Simulation summary

tetragonal SrPbMgMoO6 (I-4, #82)
functional: PBEsol
remark: doubtful: the cell and its end members may not have kept one structure
energy relative to the composition-weighted average of Sr2MgMoO6 and Pb2MgMoO6 in their I4/m forms: -1.672 meV/atom